wurtzite aluminium nitride, complex formed by a germanium substitutional on aluminum and a carbon substitutional on nitrogen, charge -1, spin 1/2, about Cs symmetry, nucleus: Al with 4 N at 1.88 to 1.90 Å, 5.23 Å from the atom with the most spin, mean of 2 alike; r²SCAN on HSE06 geometries (remark: this charge is never the stable one; the isotropic part lacks core polarization); isotropic component of the aluminum-27 hyperfine interaction: 12.1 MHz; b(²⁷Al) = (A∥ − A_iso)/2: 0.43 MHz
α-quartz SiO2 (P3221), P on Si's site next to interstitial O, net spin 0 μB at charge +1 and 1 μB at charge 0, in a metastable form at charge 0; DD-r²SCAN; mass-weighted lattice relaxation ΔQ between the +1 and 0 charge states: 6.10 amu^½ Å; maximum displacement of any atom between the q = +1 and q = 0 geometries: 0.78 Å
diamond-cubic germanium (Fd-3m), complex formed by substitutional nitrogen and substitutional carbon, at the measured lattice, charge -2, spin 1/2, about C1 symmetry, nucleus: Ge with 3 Ge at 2.49 to 2.53 Å, with the most spin; r²SCAN on HSE06 geometries (remark: probably depends on the cell's size); integrated spin magnetization in the atom's Voronoi volume: 0.179 electrons
diffusion of the pair of substitutional Mn and a vacancy on Si sites along the (110) twin boundary in MnP-type NiSi; RPBE (remark: not checked against measurements); segregation energy relative to the same defect in bulk NiSi (negative = favourable): -1.29 eV
the aqueous cleavage of the Si-O bond of Si(OSiH3)(OH)2-OH (a cluster model of SiO2) by H3PO4 with H3O⁺, 3 further explicit waters, etchant at 1 mol/L, its parts already together, associative path; PBE0-D3(BJ)/SMD//B3LYP-D4 (remark: this method missed its lab check); relative Gibbs energy of the pre-reactive complex (25 °C, separated reactants as zero): 18.1 kJ/mol; ΔG(separated reactants → TS1) for Si-O formation with 2 H transfers at 25 °C: 68.3 kJ/mol; G_rel of the 1st intermediate (adduct, T = 25 °C, referenced to separated reactants): 46.1 kJ/mol; Gibbs free energy of the second intermediate (adduct) relative to the separated reactants at 25 °C: 47.7 kJ/mol; free energy of the second transition state (Si–O bond breaking) relative to the isolated reactants at 25 °C: 55.7 kJ/mol; ΔG(separated reactants → product complex) at 25 °C: 18.7 kJ/mol
a single Ta adatom at a B step (with a triangular microfacet) of Co(0001); r²SCAN+rVV10 (remark: this method missed its lab check on barriers); migration barrier on the upper terrace, by hopping: 0.236 eV; energy barrier for hops parallel to the step, at its lower edge: 0.288 eV; step-descent barrier by hopping, from the upper step edge: 1.310 eV; ΔEES for the hopping mechanism, ETS(descent) − ETS(terrace): 1.230 eV; descent saddle-point energy for the exchange mechanism, relative to the upper-edge adsorption site: 0.228 eV; EES (exchange), descent saddle relative to terrace saddle: 0.148 eV
wurtzite gallium mononitride, rhenium substitutional on gallium, +2 charge state with 2 unpaired e⁻; PBEsol (remark: from a small supercell, whose images affect the defect strongly); Re-N bond length (3 nearest N atoms): 1.92 Å; force constant k of the Re–N stretch (3 nearest N atoms): 16.3 eV/Å²; interatomic distance r(Re–N) to the 4th closest N atom: 1.95 Å; k_stretch(Re–N) for the 4th nearest N: 15.1 eV/Å²
β phase of the c(4×4) reconstruction of clean AlAs(001), reaction H2S(g) → SH* + H* (dissociative adsorption) at the two atoms of one dimer (bare As and bare As), the block's centre dimer, cell area 1.28 nm²; r²SCAN+rVV10 (remark: this method missed its lab check on barriers); intrinsic activation energy (adsorbed state to transition state): 1.34 eV; energy of the transition state with respect to the infinitely separated reactants: 1.11 eV; ΔE‡_rev: 0.28 eV; overall ΔE‡ (greatest rise from any state to any that follows it): 1.34 eV
Ga at the coincidence interface of Cu(111) with bcc Ta(110), on the most compressed Cu site, 1 solute/0.78 nm², 14:10 surface cells, twisted by 10.2°, Ta strained by 3.1% and -2.7% in plane; r2SCAN (remark: not checked against measurements; an idealized interface, with no sites tried inside the Ta); E_seg relative to a substitutional site in bulk Cu (negative if bound): 0.04 eV
amorphous In-Zn oxide (In:Zn = 1:1), In atom (with a share of the trapped electrons; neighbours O at 2.11, 2.11 and 2.18 Å; nearest metal Zn at 2.90 Å; 1.37 Å from the defect) at an O vacancy (charge 0; the missing O was bonded to 2 In and 2 Zn; nearest metals In at 1.4 Å, Zn at 1.7 Å, In at 2.6 Å, Zn at 2.7 Å and Zn at 3.0 Å); r2SCAN (remark: such values missed their lab check, which had only other elements; a learned potential made the glass; it may ionize in a larger cell); ¹¹⁵In quadrupolar coupling constant C_Q: 384 MHz; quadrupolar asymmetry parameter ηQ: 0.26
gaseous Nb(NtBu)F, name: (tert-butylimido)fluoroniobium; binary-encounter-Bethe (BEB) theory on G0W0 levels//ωB97X-D3(BJ) (remark: not checked against measurements); ⟨σ_ion v⟩ for Maxwellian electrons at kT_e = 2 eV: 1.1e-15 m³/s; ⟨σ_ion v⟩ for Maxwellian electrons at kT_e = 3 eV: 6.4e-15 m³/s; ⟨σ_ion v⟩ for Maxwellian electrons at kT_e = 5 eV: 3.4e-14 m³/s; ⟨σ_ion v⟩ for Maxwellian electrons at kT_e = 10 eV: 1.6e-13 m³/s
reaction Al(CH3CH(CH2)CH3)* + H* → Al* + CH3CH(CH3)CH3* on Al/Cu-terminated η2-CuAl(001) (axes b < c < a); harmonic transition-state theory on rev-vdW-DF2 (remark: this method missed its lab check on barriers; a lower minimum lies just before the saddle); log10 of the site-normalized forward rate constant in s⁻¹ at unit coverages, 200 °C: -0.7; log10 of the site-normalized forward rate constant in s⁻¹ at unit coverages, 300 °C: 1.7; log10 of the site-normalized forward rate constant in s⁻¹ at unit coverages, 400 °C: 3.3
interstitial hydrogen in amorphous SnO2; HSE06 (remark: a learned potential made the glass; not checked against measurements; only 4 of 18 sites gave a value; in r2SCAN it would probably ionise first at some sites; a larger cell would probably lower r2SCAN's barrier at some sites); site-to-site standard deviation of the minimum single-hop barrier from metal-bound H to a hydroxyl, q = -1: 0.43 eV
sphalerite-type cadmium(II) telluride, complex formed by a cadmium vacancy and an arsenic substitutional on tellurium, minimum-energy configuration at every charge state; HSE06 (remark: not checked against measurements); minimum principal component of the elastic dipole tensor, charge state -2, Fermi level at the valence band maximum (positive for expansion): -8.0 eV; elastic dipole P_mid (intermediate eigenvalue, positive for outward expansion of the crystal), charge -2, EF = VBM: -7.1 eV; largest principal value of the elastic dipole tensor in charge state -2 with the Fermi level at the VBM (positive for lattice expansion): -7.1 eV
amorphous-phase CaMgSi2O6, reaction Si-O + NH3 → Si-NH2 + H-O of one molecule with one Si-O bond, single reaction site chosen for low E_product, 1.65 Å bond, first shell of attacked Si: 4 O, of leaving O: 1 Si and 2 Mg, θ at O = 113° and 125° relative to the bond; PBE0-D3(BJ) on r²SCAN+rVV10 geometries (remark: barely checked against measurements; a learned potential made the glass; other bonds change too; probably about 0.2 eV too low, to judge by coupled cluster on molecules; the search is unsure in glasses with a metal; includes the molecule's move from another atom, where it may react more easily); ETS − E(lowest state of the molecule beside the bond): 2.26 eV
Cu(110) clean surface, reaction N2H4 → NHNH2* + H* (dissociative adsorption), 1.08 nm² supercell; r²SCAN+rVV10; TS bond length of the H–N bond that is cleaved: 1.64 Å; lower bound on the imaginary frequency of the transition state: 1064 1/cm
fcc Rh Σ9 (114)[1-10] symmetrical tilt grain boundary containing Cu, 0.82 solute atoms/nm²; r2SCAN (remark: this method missed its lab check); solute segregation energy from its most stable site in bulk Rh to the most favourable segregation site (negative for exothermic segregation): -0.25 eV
an O vacancy with added 2 H near the interface of Si4O5N2 on Si(001), 1.5 Å into the amorphous Si4O5N2 from interface 1; HSE06 (remark: one site in one model; a metastable level; the passivant doesn't stay bonded at the defect; its depth differs with its charge; this method missed its lab check); (+2/+1) charge transition level above the Si VBM: 0.90 eV
gas-phase reaction of TaBr5 with (CH3)3CNH2 to form Ta((CH3)3CNH)Br4 by proton transfer and HBr elimination; ωB97M-V//ωB97X-D3(BJ) (remark: this method missed its lab check on activation energies); enthalpy of activation at 298 K (singlet pathway, from separated reactants): 29.2 kJ/mol
Ca and Ge co-doped wurtzite GaN (4.17% and 4.17% of cation sites, respectively), σ = 0, monodomain, single SQS configuration, Ga44Ca2Ge2N48; LDA (remark: not checked against measurements); piezoelectric coefficient e33: 0.84 C m⁻²; piezoelectric coefficient e31: -0.46 C m⁻²; piezoelectric coefficient e15: -0.34 C m⁻²; effective piezoelectric stress coefficient e31,f of a clamped film: -0.69 C m⁻²
amorphous HfO2 surface at a coverage of 6.7 OH per nm², F atom (bonded to S; F-S 1.66 Å) of intact adsorbed SF4, θ = 0.84 nm⁻²; HSE06 ΔSCF on r²SCAN+rVV10 geometries (remark: not checked against measurements; one small patch, and a learned potential made the glass); F 1s CLS (ref. F bonded to S in SF4 gas, heavy-neighbour distance 1.66 Å): -1.14 eV
gaseous Fe(PF3)3, name: tris(trifluorophosphine)iron; G0W0@ωB97X-D3(BJ)//ωB97X-D3(BJ) (remark: not checked against measurements); binding energy of occupied level 13, counted from the highest, with levels of like energy grouped: 19.3 eV; binding energy of occupied level 14, counted from the highest, with levels of like energy grouped: 22.5 eV; binding energy of occupied level 15, counted from the highest, with levels of like energy grouped: 22.6 eV; binding energy of occupied level 16, counted from the highest, with levels of like energy grouped: 38.2 eV; binding energy of occupied level 17, counted from the highest, with levels of like energy grouped: 39.7 eV
amorphous TiSi2O6, one CH4 molecule, at one cell's bottleneck, in a ring of 3 Ti, 4 Si and 7 O atoms, centred 2.17 Å from the nearest atom of the undisturbed glass, closest contact H to O 2.09 Å, at the transition state; r²SCAN+rVV10 (remark: a learned potential made the glass); 13th highest harmonic normal-mode frequency of the gas species with the glass network fixed: 330 1/cm; 14th highest harmonic normal-mode frequency of the gas species with the glass network fixed: 270 1/cm
dissociation of adsorbed Ni(NO) into adsorbed Ni and adsorbed NO on the Al-terminated Ni2Al3(10-11) surface; harmonic transition-state theory on optB88-vdW//rev-vdW-DF2 (remark: the same calculation in rev-vdW-DF2 missed its lab check on barriers); log₁₀(k_−1/s⁻¹), reverse step, per site with θ = 1 for each reacting adsorbate, T = 300 °C: 1.4